First-principles data

formula & case & functional & ionization potential [eV] \\
\hline
Rh2O3(II)-type Ga2O3 & (100) surface, 3.7 Å film & HSE06 & 7.57 \\